Simulation summary

With HSE06, we obtain for BeCN2 [Pna21] a calculated band gap of 6.9 eV.
Calculations on rock-salt YSe [Fm-3m] with r²SCAN+rVV10 yield a calculated band gap of 0.0 eV. In the lab, it shows a band gap of 0 eV (a metal, no gap).
Calculations on NiScAs [P-62m] with HSE06 yield a calculated band gap of 0.0 eV.
Calculations on AlGa5Be2I12 [P2_1] with r²SCAN+rVV10 yield a calculated band gap of 2.6 eV.